Computed values

r2SCAN+rVV10 predicts that elpasolite Cs2LiLaCl6 has a mean Bader basin volume (Cs) of 38.2 Å³, a mean Bader basin volume (Li) of 3.6 Å³, a mean Bader basin volume (La) of 20.0 Å³ and a mean Bader basin volume (Cl) of 33.2 Å³.
r2SCAN+rVV10 predicts that ordered Ba0.25Ca0.75Te [P6_3/mmc, no. 194] has a mean electron mass of 0.49 m_e.
r2SCAN predicts that Mg7Ga [P-6m2, no. 187] has a states at the Fermi level of 0.35 per eV per atom.
r2SCAN+rVV10 predicts that Y6GeBi2Te3 [C2/m, no. 12] has a states at the Fermi level of 0.33 per eV per atom.
r2SCAN gives Ba4Pt2Au [I-42d, no. 122] a permittivity at 633 nm (ε1) of -5.2 and a permittivity at 633 nm (ε2) of 6.3.
r2SCAN predicts that LaCoRhAs2 [P4/nmm, no. 129] has an interband ε2 (0.5 eV) of 68, an interband ε2 (0.75 eV) of 34, an interband ε2 (1 eV) of 24, an interband ε2 (1.25 eV) of 17, an interband ε2 (1.5 eV) of 14 and an interband ε2 (2 eV) of 12.
r2SCAN predicts that RbMnOSe [Pmmn, no. 59] has a states at the Fermi level of 0.12 per eV per atom.
r2SCAN+rVV10 gives C23H29O4P [P1] a mean electron mass of 14.00 m_e.
r2SCAN predicts that Y2Cu3InGa4 [P-4m2, no. 115] has a permittivity at 633 nm (ε1) of 0.91 and a permittivity at 633 nm (ε2) of 17.
r2SCAN gives Sc4CoCu2Ga [R-3m, no. 166] a log moment slope with log volume of 2.31 and a hydrostatic bulk modulus of 89.8 GPa.
r2SCAN+U gives CaPd3V4O12 [R-3, no. 148] a log moment slope with log volume of 1.00 and a hydrostatic bulk modulus of 225 GPa.
r2SCAN gives Sc2GaGe [Amm2, no. 38] (remark: metallic, and in good metals electrons carry most of the heat) a bulk over shear modulus of 1.43, a longitudinal sound speed of 5.97 km/s, a transverse sound speed of 3.59 km/s, a mean sound speed of 3.97 km/s, a Debye temperature of 440 K and a minimum lattice thermal conductivity of 1.0 W/(m K).
r2SCAN gives CaPd2InGa [P4/nmm, no. 129] a resistivity times mean free path along worst axis of 17.5 ×10⁻¹⁶ Ω m².
r2SCAN gives Y4SnSeS2 [P2/m, no. 10] an absorption of a small sphere in water (400 to 700 nm) of 21 μm²/μm³ and an absorption of a small sphere in water (700 to 1350 nm) of 13 μm²/μm³.
r2SCAN gives LaCuAl4 [Cmcm, no. 63] a shear modulus of 59.4 GPa, a Young's modulus of 144 GPa, a Poisson ratio of 0.21, a density of 4.59 g/cm³, a hydrostatic bulk modulus of 83.0 GPa and a universal anisotropy index of 0.15.
r2SCAN+rVV10 gives TlAg2InSe4 [I-4, no. 82] a field gradient Vzz (Se) of -17.8 ×10²¹ V/m² and a field gradient's asymmetry (Se) of 0.77.
r2SCAN gives SrPdAl5 [P4/mmm, no. 123] (remark: metallic, and in good metals electrons carry most of the heat) a bulk over shear modulus of 1.30, a longitudinal sound speed of 6.11 km/s, a transverse sound speed of 3.76 km/s, a mean sound speed of 4.15 km/s, a Debye temperature of 459 K and a minimum lattice thermal conductivity of 1.0 W/(m K).
r2SCAN gives Li2GeV2SiO10 [Pm, no. 6] a distance to the next valence band of 0.48 eV.
r2SCAN predicts that ErNiAl [P-62m] has a shear modulus of 37.4 GPa, a Young's modulus of 100 GPa, a Poisson ratio of 0.34, a density of 8.02 g/cm³, a hydrostatic bulk modulus of 105 GPa and a universal anisotropy index of 2.1.
r2SCAN gives La3Mg3Pt2In [P-62m, no. 189] a states at the Fermi level of 0.54 per eV per atom.
r2SCAN+rVV10 predicts that Sr2Ca3Sb3 [P6_3/mcm, no. 193] has a net spin moment (with spin-orbit coupling) of 0.86 μB per formula unit.
r2SCAN gives UH2Te [Pmmn, no. 59] a nearest neighbours (U–H) of 2.21 Å and a nearest neighbours (H–Te) of 2.82 Å.
r2SCAN predicts that SrPaNbO6 [P-31c, no. 163] has a mean Bader basin volume (Sr) of 18.1 Å³, a mean Bader basin volume (Pa) of 16.3 Å³, a mean Bader basin volume (Nb) of 9.1 Å³ and a mean Bader basin volume (O) of 16.3 Å³.
r2SCAN predicts that LaZn5 [P6/mmm] has a plasma frequency of 4.31 eV, a rms Fermi velocity of 6.00 ×10⁵ m/s, a resistivity times mean free path of 17.2 ×10⁻¹⁶ Ω m², a lowest plasma frequency of 3.96 eV, a highest plasma frequency of 4.93 eV and a resistivity times mean free path along best axis of 13.4 ×10⁻¹⁶ Ω m².
r2SCAN+U+rVV10 gives NaW2O2Br6 [Imm2] a density of 5.61 g/cm³.
r2SCAN+rVV10 gives CsPb2PdBr8 [P-1] a mean Bader basin volume (Cs) of 37.9 Å³, a mean Bader basin volume (Pb) of 25.2 Å³, a mean Bader basin volume (Pd) of 15.5 Å³ and a mean Bader basin volume (Br) of 34.8 Å³.
r2SCAN gives Hf3V8Mo [P3m1, no. 156] an interband ε2 (0.5 eV) of 109, an interband ε2 (0.75 eV) of 66, an interband ε2 (1 eV) of 47, an interband ε2 (1.25 eV) of 41, an interband ε2 (1.5 eV) of 40 and an interband ε2 (2 eV) of 33.
r2SCAN gives Y3PdN [Cmcm, no. 63] a states at the Fermi level of 0.59 per eV per atom.
r2SCAN + SOC gives GaSi2HS [R3m, no. 160] a valence spin splitting of 0.00 meV and a conduction spin splitting of 0.00 meV.
r2SCAN+rVV10 predicts that C24H34O14 [P-1] has a mean Bader charge (C) of 0.42 e, a mean Bader charge (H) of 0.22 e and a mean Bader charge (O) of -1.25 e.
r2SCAN gives V3NiIr2 [Cmmm, no. 65] a bulk modulus of 253 GPa.
r2SCAN predicts that Sc4GaC2S [P-6m2] has an elastic constant (C11) of 223 GPa, an elastic constant (C12) of 63.5 GPa, an elastic constant (C13) of 43.5 GPa, an elastic constant (C33) of 216 GPa and an elastic constant (C44) of 55.3 GPa.